Crystal & Space group & Theory & Density [g/cm³] & Cohesive energy [eV/atom] \\
\hline
ReTeS & No. 216 & DFT (r2SCAN) & 8.83 & 4.64 \\